Computed values

DFT-r2SCAN gives an O atom (bonded to 1 In and 2 Ga; 3.19 Å from the defect) at an O vacancy holding one H (charge +1; as H on metal; the missing O was bonded to 1 Ga and 3 Zn; nearest metals Ga at 1.7 Å, Zn at 2.0 Å, Zn at 2.3 Å, Zn at 2.6 Å and Ga at 3.8 Å) in InGaZnO4 (amorphous, low density, 4.75 g/cm³) (remark: not checked against measurements; a learned potential made the glass; without the cell's charged background, about 0.2 eV higher per unit of positive charge; with the core hole its sign may differ) an initial-state O 1s binding-energy shift (relative to its element's mean in the defect-free film) of -0.06 eV and an initial-state O 1s binding-energy shift (relative to the same atom without the defect) of 0.24 eV.